Simulation summary

AlAu3Y4 in Pmm2, no. 25, zinc substitutional on gold (Zn_Au) (site 1 of 3), substituted fraction x = 1/12 | r2SCAN | electronic DOS in a window of about ±0.4 eV centered on the Fermi energy 0.783 states/eV per atom
Rh6HfGe3P in P-6m2, no. 187, arsenic substitutional on germanium (As_Ge), substituted fraction x = 1/9 | optB88-vdW | electronic DOS in a window of about ±0.4 eV centered on the Fermi energy 0.479 states/eV per atom
Y5N in R-3m, no. 166 | PBEsol (remark: without LO-TO splitting) | maximum zone-center phonon frequency (no LO-TO splitting) 386 cm^-1
RhWMoTi3 in I4/mmm, no. 139 | LDA | electronic DOS in a window of about ±0.4 eV centered on the Fermi energy 1.013 states/eV per atom
CuAu2Ag7 in Pm, no. 6 | HSE06 | volume 17.1 Å³/atom
double perovskite CrCa2SbO6, (010) surface, 11.0 Å thin film | r2SCAN | electron affinity (EA) 4.76 eV
MnAsSe4, neutral Mn vacancy in a sheet, 36-atom cell | PBEsol | electronic DOS in a window of about ±0.4 eV centered on the Fermi energy 0.470 states/eV per atom | spin polarization ratio near the Fermi energy 6.37 % | net spin magnetisation per cell 9.27 Bohr magnetons | largest local spin magnetic moment μ_spin 2.480 Bohr magnetons
TiVGe in P4/nmm, (001) surface, 14.0 Å film | LDA (remark: doubtful: it includes the strain energy of another functional's geometry) | surface energy 2.21 J/m2